Simulation summary

According to optB88-vdW, Nb2Mo2SSe7 in #156 (under biaxial strain of -0.5% in the (0001) plane) has a computed band gap of 0.00 eV. According to LDA, aluminium arsenide (AlAs) has a computed band gap of 1.32 eV. When it is measured, the band gap is 2.16 eV (298 K). According to HSE06@PBE, La3ReO8 in #63 has a computed band gap of 3.40 eV. According to rSCAN, SrHfCu2Sb4 in #99 (at 2 gigapascals) has a computed band gap of 0.00 eV.